First-principles data

We ran hybrid DFT (HSE06) on the (010) face of VTiO4 (Imm2) (7.5 Å thick film) and found that its calculated energy band gap is 1.48 eV.
When the I_Se defect (site 4 of 7) in Hf4Se7Te (P3m1) (1 out of 21) is calculated with PET-MAD-S 1.6 (machine-learned potential) (remark: doubtful: it includes the strain energy of another functional's geometry), the substitution energy is 0.44 eV.
When the Au_In defect in indium monophosphide (1 out of 16) is calculated with DFT (r2SCAN), the lattice parameter a is 5.885 Å, the average distance from the impurity site to the 4 nearest atoms is 2.430 Å and the ΔV_atom/V_atom is -1.112 %.
When the (11-20) face of SnVO2 (R-3m) (6.1 Å thick film) is calculated with DFT-PBEsol, the γ_surf is 0.63 J/m2.
We ran hybrid DFT (HSE06) on the neutral Vac_S defect in AlAuS2 (P42/m) (32 atoms per supercell, pure elements as reference) (remark: doubtful: it includes the strain energy of another functional's geometry) and found that its formation energy is 2.13 eV.
When the (11-20) face of Cu3Ir (R-3m) (5.2 Å thick film) is calculated with DFT (r2SCAN), the electron work function is 4.67 eV.
When ZnMg3C4N8 (R-3m) is calculated with DFT (LDA) (remark: doubtful), the hole effective mass m_h* harmonically averaged over directions is 0.878 m_e.
When the Lu_Y defect in Ag6YMg (C2/m) (1 out of 4) is calculated with MACE-MPA-0 (machine-learned potential), the substitution energy is -0.06 eV.
We ran hybrid DFT (HSE06) on the Mg_Ca defect in Nb2CaSrO6 (I-42m) (1 out of 4) and found that its substitution energy is 2.39 eV.
We ran DFT-PBEsol on the (010) face of Al2Ca3Ge4 (C2/m) (4.1 Å thick film) and found that its electron work function is 3.64 eV.
When a (100) film of EuTiO3Cl (about 9 Å thick, with Se for the outermost O) is calculated with hybrid DFT (HSE06), the ionisation energy is 6.80 eV.
When Ti8C3N2 (C2/m) is calculated with DFT-PBEsol, the enthalpy of formation is -1.17 eV atom⁻¹.
When the (11-20) surface of In2Al2P3As (P3m1) (4.0 Å film) is calculated with hybrid DFT (HSE06), the calculated energy band gap is 2.78 eV.
When Ag2Au7Cu (Pm) is calculated with hybrid DFT (HSE06), the enthalpy of formation is -0.04 eV atom⁻¹.
When the (101) face of CoCr2B2 (P4/mbm) (5.2 Å thick film) is calculated with DFT (r2SCAN), the γ_surf is 3.37 J/m2.
When the neutral Vac_Al defect (site 6 of 7) in Al7P6As (R3m) (56 atoms per supercell, pure elements as reference) is calculated with DFT-PBEsol, the formation energy is 4.92 eV.
When the (110) face of PdPtCa2 (Fm-3m) (4.9 Å thick film) is calculated with DFT (r2SCAN), the γ_surf is 0.80 J/m2.
When the (100) face of Ra2TeF2 (I4/mmm) (8.9 Å thick film) is calculated with hybrid DFT (HSE06), the ionisation energy is 2.72 eV.
When the Lu_Sc defect in scandium disilicide (C2/c) (1 out of 16) is calculated with hybrid DFT (HSE06), the N(E) within ~0.4 eV of E_F is 0.320 states/eV per atom.
We ran r2SCAN+rVV10 on Ni substituting for Ga in In3Ga2P2Sb3 (C2) (1 in 6) and found that its substitution energy is 1.54 eV.
When Cs2WO2F4 (C2/m) is calculated with r2SCANh, the calculated maximum bandgap in the neighbourhood of the Fermi energy is 3.776 eV and the calculated gap between the highest occupied and lowest unoccupied levels is 3.776 eV.
When Al2Y4O (I4/mmm) is calculated with DFT (LDA) (remark: doubtful: it includes the strain energy of another functional's geometry), the enthalpy of formation is -1.13 eV atom⁻¹.
We ran r2SCAN+rVV10 on the neutral Vac_O defect (3-fold site) in MnBi2ZnO6 (R3) (calculated in a cell of 30 atoms) and found that its net magnetic moment of the simulation cell (spin only) is 9 Bohr magnetons and its largest local magnetic moment (spin contribution) is 3.161 Bohr magnetons.
We ran DFT-PBEsol on PdScP (P-62m) and found that its average volume per atom is 15.4 Å³/atom.